Computed values

At the r2SCAN level, zinc tin phosphide (ZnSnP2) in P-4m2, #115 (remark: signs depend on the cell's orientation) shows a Pockels tensor component r51 (electronic part) of 3.24 pm/V and a Pockels tensor component r13 (electronic part) of 3.29 pm/V.